First-principles data

formula & system & functional & remark & result \\
\hline
near-interfacial V_O defect with one H atom added, a-SiO$_{2}$ on a-InGaZnO$_{4}$, model #2 & at a depth of 1.7 Å in amorphous SiO$_{2}$ from interface 1 & HSE06 & one site in one model; a metastable level; the passivant doesn't stay bonded at the defect; a nearby site is lower; a lower state of another sort isn't counted; includes a wider rearrangement of the stack; this method missed its lab check & ε(+2/+1) − E$_{VBM}$, a-InGaZnO$_{4}$ 2.27 eV \\
O vacancy with 2 N in place of 2 O beside it near the interface of amorphous Al$_{2}$O$_{3}$ on amorphous InGaZnO$_{4}$ & at a depth of 0.6 Å in amorphous Al$_{2}$O$_{3}$ from interface 1 & HISS & one site in one model; a nearby site is lower; a lower state of another sort isn't counted; the defect moves or rebonds away from this site; includes a wider rearrangement of the stack; the same calculation in HSE06 missed its lab check & ε(+4/+1) − E$_{VBM}$, a-InGaZnO$_{4}$ 2.21 eV; ε(+4/0) − E$_{VBM}$, a-InGaZnO$_{4}$ 2.26 eV \\